Calculated properties

Calculations on a 3-layer stack of GaS in AbbA BccB CbbC stacking (atomic planes listed from the bottom, A/B/C for anions and a/b/c for cations) with HSE06 on r2SCAN+rVV10 geometries (remark: not checked against measurements) yield a calculated VBM–CBM gap of 2.6 eV.
Calculations on CH3CCH2 adsorbed on W(110) with optB88-vdW//rev-vdW-DF2 (remark: the same calculation in rev-vdW-DF2 missed its lab check) yield a formation energy with CH₄(g) and H₂(g) as reference states of 1.20 eV.
With r2SCAN, we obtain for a complex of O-site C and O-site C in monoclinic HfO₂ (charge state -2, at two O sites coordinated by 4 Hf at 2.14–2.25 Å and 3 Hf at 2.04–2.14 Å, respectively) a net atomic charge from Bader analysis for one O atom 3.6 Å from the center of the defect of -1.30 e, a net atomic charge from Bader analysis for one O atom 4.5 Å from the center of the defect of -1.30 e, a net atomic charge from Bader analysis for one O atom 5.2 Å from the center of the defect of -1.35 e and a net atomic charge from Bader analysis for one O atom 5.3 Å from the center of the defect of -1.34 e.
Calculations on a Hf atom (bonded to 7 O at 1.94 to 2.65 Å; 0.6 Å into the monoclinic HfO2 from the interface) in a stack of monoclinic HfO₂(001) film on an amorphous SiO₂ substrate with HSE06 ΔSCF (remark: atoms' shifts narrowly missed their lab check; one small model of the interface; the frozen core made Hf's shifts 21% too large in test molecules) yield a ΔE_B(Hf 4f) relative to the average inside monoclinic HfO₂ of 0.13 eV.